Computed values

Al3InP4 in #6, H_i⁰ center, 32-atom cell | PBEsol+D3(BJ) | computed widest gap near the Fermi level: 0.856 eV | computed gap between filled and empty levels: 0.000 eV
Al5Sc6Zn in #65, V_Al⁰ center (site 3 of 3), 36-atom cell | r2SCAN | mean outward shift of the defect site's first shell of neighbours: -0.124 Å | largest shift of a host atom: 0.180 Å